First-principles data

Ag (Fm-3m), Re on Ag's site at the top of the slip by 1/6[11-2] on (111)
functional: PBEsol on r2SCAN geometries
remark: not checked against measurements; this method finds another magnetic state
segregation energy at the site closest to the fault plane (negative = bound): 0.129 eV
segregation energy at the lowest-energy site near the fault (negative = bound): 0.004 eV